With r2SCAN meta-GGA, we obtain for the (111) facet of cubic ReSi (No. 198) a specific surface energy of 2.44 J m⁻². With r2SCAN+rVV10, we obtain for the (101) surface of CsSrBr3 (Pnma) a specific surface energy of 0.27 J m⁻². Calculations on the (312) facet of tetragonal Fe2CoAl4 (No. 139) with r2SCAN meta-GGA yield a specific surface energy of 1.89 J m⁻². Calculations on the (110) surface of CsCl-type CaHg (Pm-3m) with r2SCAN+rVV10 yield a specific surface energy of 0.84 J m⁻². Calculations on the (001) facet of tetragonal CuAl3As2Se2 (No. 115) with r2SCAN meta-GGA (remark: may be polar) yield a specific surface energy of 1.13 J m⁻². Calculations on the (312) facet of monoclinic Sc5Co2 (No. 15) (non-spin-polarized) with r2SCAN meta-GGA yield a specific surface energy of 1.38 J m⁻². Calculations on the (110) surface of NiSb2O4 (P42/mbc) with r2SCAN+U yield a specific surface energy of 0.35 J m⁻². With r2SCAN meta-GGA, we obtain for the (012) facet of monoclinic Mo2NiP (No. 11) (non-spin-polarized) (remark: perhaps lowered by a distortion) a specific surface energy of 1.85 J m⁻². With r2SCAN meta-GGA, we obtain for the (010) facet of monoclinic Ca3NiTi8F40 (No. 8) a specific surface energy of 0.28 J m⁻². Calculations on the (111) facet of triclinic Pt7Ge(SO4)8 (No. 2) with r2SCAN meta-GGA (remark: may be polar) yield a specific surface energy of 0.44 J m⁻². With DFT-LDA, we obtain for the (10-10) facet of Cr2AlC MAX phase (non-spin-polarized) a specific surface energy of 2.46 J m⁻². Calculations on the (201) facet of orthorhombic KSn3Te4 (No. 65) with DFT (PBEsol) yield a specific surface energy of 0.20 J m⁻².